Simulation summary

Within r2SCAN+rVV10, a Si atom (in SiH3; bonded to 3 H, and to N of the surface) of reacted SiH3Cl (split into SiH3 (on N and Ti) and Cl (on Ti)) on TiN(100) (clean surface) (at a coverage of 0.86/nm²) (remark: other products may be lower) is found to have a Si-H bond length (min) of 1.49 Å, a longest Si–H bond of 1.57 Å, a distance from adsorbate Si to the bonded surface N atom of 1.74 Å and a height h above the top non-H atom of the adsorbate-free slab of 1.9 Å.